Simulation summary

the elementary step SiIN(CH3)2* + * → N(CH3)2* + SiI* on Si-terminated TaSi2(10-12) was studied in rev-vdW-DF2 (remark: this method missed its lab check), where its reaction barrier measured from the adsorbed reactant equals 0.46 eV.

The band of the symmetric C-H stretch of CH2 bonded to C and N (2 modes per cell) at the reacting site after the step O-H* + Hf(NEtMe)4 → O-Hf(NEtMe)3* + HNEtMe on amorphous SiO2 with 4.1 OH per nm² (1.5 nm² cell) was studied in r2SCAN+rVV10 (remark: such values missed their lab check in r2SCAN+rVV10; one small patch, and a learned potential made the glass; the product may have lower forms), where its minimum harmonic wavenumber among the band's modes equals 2927 cm-1 and its highest harmonic frequency in the band equals 2943 cm-1.

Within optB88-vdW//rev-vdW-DF2, the bimolecular surface reaction of MoO2I2 and Si(CH3)3 adsorbates to MoO2I and SiI(CH3)3 adsorbates on the (110) face of molybdenum (remark: this method puts whole depositions too far uphill; a bond is so stretched that an adsorbate may be little more than its pieces) is found to have a ΔE of reaction with adsorbates at infinite separation of 1.30 eV.

Within binary-encounter-Bethe (BEB) theory on Hartree-Fock orbitals with an ωB97M-V threshold, gaseous B(OiPr)3 (name: triisopropoxyborane) (remark: not checked against measurements) is found to have a total EI cross section (70 eV) of 28.9 Å², a total EI cross section (100 eV) of 28.8 Å², a total EI cross section (200 eV) of 23.5 Å², a total EI cross section (500 eV) of 14.0 Å² and a total EI cross section (1000 eV) of 8.56 Å².

Within rev-vdW-DF2, the elementary step cyclo[C(CHCH3)CHCHCHCH]* + O* -> cyclo[C(CHCH2)CHCHCHCH]* + OH* on the Ru(10-11) surface (remark: this method missed its lab check) is found to have a ΔE‡ from the separately adsorbed reactants of 1.20 eV.

the gas-phase reaction AsH2Me → AsH2 + Me was studied in a collision-limit estimate on r2SCAN-D4//PBE0-D3(BJ) (remark: not checked against measurements), where its log10 of the upper-bound first-order rate constant (s⁻¹) in the high-pressure limit at 200 °C equals -9.0, its log10 of the upper-bound first-order rate constant (s⁻¹) in the high-pressure limit at 300 °C equals -4.3 and its log10 of the upper-bound first-order rate constant (s⁻¹) in the high-pressure limit at 400 °C equals -1.1.

Within HSE06-D3//r2SCAN+rVV10, SiH4 on 4H-SiC(0001) terminated by one H atom per surface Si atom (coverage 1.02 per nm², intact) (remark: not checked against measurements) is found to have a binding energy to the surface (negative if bound) of -0.21 eV.

Nb3Au2 [I4/mmm] (r2SCAN structure) was studied in HSE06, where its average Fermi velocity equals 5.01 ×10⁵ m/s.

Within LDA, polar o-HfO2 with 6.25% of the cations replaced by Y and 1.56% of the O sites left vacant as compensation ((111) film at -1% biaxial strain, one quasi-random Hf30Y2O63 cell, single domain, axis 1 the long one and 3 along the polarization as counted from fluorite) (remark: not checked against measurements) is found to have a stiffness coefficient C44 of 91 GPa, a stiffness coefficient C55 of 93 GPa and a stiffness coefficient C66 of 132 GPa.

Within rev-vdW-DF2, an adatom of Bi on free-standing monolayer h-BN (remark: such values missed their lab check) is found to have a (+1/0) CTL above the VBM of 0.09 eV, a vacuum-aligned ε(+1/0) of -5.88 eV, a (0/-1) CTL above the VBM of 3.96 eV and a vacuum-aligned ε(0/-1) of -2.01 eV.

Within B3LYP-D4/C-PCM, the first transition state in the aqueous cleavage of the Hf-O bond of Hf(OH)3-OHf(OH)3 (a cluster model of HfO2) by HF2⁻ (3 further explicit waters, etchant at 1 mol/L, a path on which the metal first binds the new group; at this point: Hf-F forms) is found to have a length of the Hf–O bond to the leaving group of 1.956 angstrom, an abs(ν_imag) of 109 cm-1, a bond-forming Hf–F distance of 3.065 angstrom and an angle between the forming bond and the leaving-group bond of 82 °.

Within LC-ωPBE-D3(BJ)/SMD//B3LYP-D4, the aqueous cleavage of the Si-O bond of SiF3-OB(OH)2 (a cluster model of borosilicate glass) by water (helped by H3PO4) (3 further explicit waters, etchant at 1 mol/L, associative path) (remark: this method missed its lab check; in ωB97M-V/SMD it lies below a neighboring minimum, so is no barrier from that side) is found to have a relative free energy of the second transition structure (H transfer) at 25 °C, with the sum of the isolated reactants set to zero of 14.6 kJ/mol and a Gibbs free energy of TS3 (H transfer) relative to the separated reactants at 25 °C of 34.0 kJ/mol.

Within optB88-vdW//r2SCAN+rVV10, the reaction Zr(NMe2)4 → C8H23N4Zr* + H* (by C-H scission, on the surface's metal atoms; Zr(NMe2)4 = tetrakis(dimethylamido)zirconium) on clean TiN (100) facet (1.16 nm² cell) (remark: not checked against measurements) is found to have a ΔE, separated reactants → adsorbed products of -2.82 eV.

Within r2SCAN+rVV10 on rescaled rev-vdW-DF2 geometries, a single hafnium solute atom on a substitutional site 1.8 Å below the (100) surface of rhodium (remark: the same calculation in rev-vdW-DF2 missed its lab check on pure metals) is found to have a substitution energy E_sub (Hf on the Rh site, elemental solid reference states) of -2.93 eV and a segregation energy ΔE_seg referenced to a like site 3.7 Å beneath the surface (negative values favour this site) of -0.51 eV.

The initial uptake of BCl3 with no inhibitor on Si(100)-(2×1), with one H on each dimer atom versus amorphous SiO2 with 4.1 OH per nm² (precursor at 10 Pa) was studied in transition-state theory on r2SCAN+rVV10 (no better than guessing on published processes) (remark: this method missed its lab check on sticking probabilities; first steps on ideal surfaces, not a film's selectivity; one patch of a glass that a learned potential made; the limits are for a further step that takes 1 s or no time; the slab has a lower form; this approach missed its lab check on selectivity), where its lower-bound log10 uptake selectivity (rate on H-terminated Si over rate on SiO2) at 400 °C equals -16.5, its lower-bound log10 uptake selectivity (rate on H-terminated Si over rate on SiO2) at 500 °C equals -15.3, its lower-bound log10 uptake selectivity (rate on H-terminated Si over rate on SiO2) at 600 °C equals -15.0, its upper-bound log10 relative uptake rate on H-passivated Si with respect to SiO2 at 400 °C equals -6.8, its upper-bound log10 relative uptake rate on H-passivated Si with respect to SiO2 at 500 °C equals -5.9 and its upper-bound log10 relative uptake rate on H-passivated Si with respect to SiO2 at 600 °C equals -5.2.

Within DD-r2SCAN, a W_Al center in alpha-aluminum oxide [R-3c] (in its lowest form at each charge) (remark: the supercell may bias an open shell's anisotropy; not checked against measurements) is found to have a dE_f/dε for biaxial strain in the (001) plane, tension positive, q = 0 of -285 meV/% and a dE_f/dε (uniaxial stress ∥ [100], tensile ε > 0, q = 0) of -101 meV/%.

Within PBEsol + Landauer transport, the C54 TiSi2(001) / C11b WSi2(110) junction (listed from the bottom up, strained by up to 2.7%, close-packed rows parallel, with a the shortest axis and c the longest) (remark: the same calculation in r2SCAN missed its lab check on sharp joins of pure metals; an idealized interface; sensitive to the cell, as the crystal has few channels) is found to have an area-normalized resistance of 8.42 fΩ m², a mean electron reflection probability 1 − ⟨T⟩, incident from the bottom TiSi2 lead of 85.9 %, a mean backscattering probability for electrons from the upper WSi2 of 46.3 % and a conductance per area from the Landauer formula of 0.07846 ×10¹⁵ S/m².

An In atom (bonded to 2 O at 2.07 to 2.10 Å and 2 As at 2.65 to 2.67 Å; 0.5 Å into the In0.5Ga0.5As from the interface) in a stack of overlayer of Al2O3 on (001)-oriented In0.5Ga0.5As terminated by cations was studied in HSE06 (remark: one small model of the interface; the alloy is an ordered stand-in), where its indium partial atomic charge (IAO scheme, ground state) equals 0.81 e.

A freestanding 0.25-nm-thick (110)-oriented thin film of Cu (copper) [Fm-3m] (2 atomic layers) was studied in RPBE on rescaled r2SCAN geometries (remark: not checked against measurements), where its formation energy per atom relative to the parent bulk crystal at 0 K equals 0.701 eV atom⁻¹ and its (E − E_bulk)/A at 0 K (A the nominal surface area) equals 1.18 J/m2.

Within ωB97M-V without VV10//ωB97X-D3(BJ), gaseous CuCp(C2H4) (name: (cyclopentadienyl)(ethylene)copper) (remark: not checked against measurements) is found to have a mean static electronic polarizability volume α′ of 15.6 Å³.

gaseous CrO2I2 (name: diiododioxochromium) was studied in CCSD(T)//ωB97X-D3(BJ) (remark: not checked against measurements), where its vertical ionization potential equals 9.96 eV.

Within CCSD(T)//ωB97X-D3(BJ), the gas-phase DI channel e⁻ + GaCl2(OH) → 2e⁻ + GaCl(OH)⁺ + Cl (remark: not checked against measurements) is found to have a 0 K thermochemical limit for the reaction of 12.19 eV.

CH2NH* → CH2* + NH* on the Si-terminated TiSi(210) surface (b < c < a) was studied in RPBE//rev-vdW-DF2, where its reaction barrier measured from the adsorbed reactant equals 1.02 eV and its apparent activation energy relative to the gas-phase reactant equals 0.25 eV.

Within LAK on r2SCAN geometries, SnO2 (P42/mnm) with Mo on 3.12% of the Sn sites (8.6×10²⁰ cm⁻³) (periodic array of neutral dopants, at the undoped r2SCAN lattice, no spin-orbit coupling) (remark: not checked against measurements) is found to have a computed mean energy of the lowest majority-spin impurity band in the gap (above the valence band edge) of 1.26 eV, a computed bottom of the lowest majority-spin impurity band in the gap (above the valence band edge) of 1.25 eV, a computed top of the lowest majority-spin impurity band in the gap (above the valence band edge) of 1.26 eV, a filling fraction of the lowest in-gap impurity band in the majority spin channel of 100 %, a share on Mo of the lowest majority-spin impurity band in the gap of 76 % and a share on Mo's neighbors of the lowest majority-spin impurity band in the gap of 9 %.